First-principles data

1. Cd2HgZnSe4 (cadmium mercury zinc selenide) (#8): B3PW91 calculated minimum direct energy gap 1.389 eV
2. Bi2SnGaZnSb (#44): v2-sregTM (remark: doubtful) D(E) averaged from about 0.4 eV below to about 0.4 eV above E_F 0.144 states/eV per atom
3. CaCdF4 (calcium cadmium fluoride) (#123): PET-OMAD-S (machine-learned potential) volume per atom 13.2 Å3/atom
4. W2O2IBr3 (#1): rVV10 (remark: doubtful: it relaxed to a cell whose proportions differ from the given one's by over 8%) volume per atom 23.0 Å3/atom
5. Ru-Pt-Ga compound RuPtGa2 (#123): LDA (VWN) calculated bandgap energy 0.00 eV
6. CuLuSe2 (copper lutetium selenide) (#156): PBEsol calculated minimum direct energy gap 0.561 eV
7. NiCu2SiO4 (#10), uniaxially strained by +1.6% along [001], zero transverse strain: HSE06 lowest zone-center optical phonon frequency (negative if imaginary) 108.2 1/cm
8. Hf3MoC4 (hafnium molybdenum carbide) (#221): WC D(E) averaged from about 0.2 eV below to about 0.2 eV above E_F 0.356 states/eV per atom
9. SrMgSi3 (strontium magnesium silicide) (#119): PET-MAD-S 1.6 (machine-learned potential) (remark: without LO-TO splitting) highest phonon wavenumber at q = 0 (without LO–TO splitting) 359 1/cm
10. BeHgGe2As4 (I-42m): PET-MAD-S 1.6 (machine-learned potential) lowest zone-center optical phonon frequency (negative if imaginary) 56.28 1/cm
11. Al4PAs3 (#115), ε_biax = +1% in the (001) plane: PET-MAD-S 1.6+D3(BJ) (machine-learned potential) average κ_L at room temperature 57.87 W/m-K, lattice thermal conductivity κ_⊥ (normal to c) at room temperature 63.90 W/m-K, lattice contribution to the c-axis thermal conductivity at room temperature 45.81 W/m-K, average lattice thermal conductivity of the isotopically pure crystal at room temperature 57.87 W/m-K
12. In2Ga3P3O3 (Pmm2): HSE06 calculated bandgap energy 1.39 eV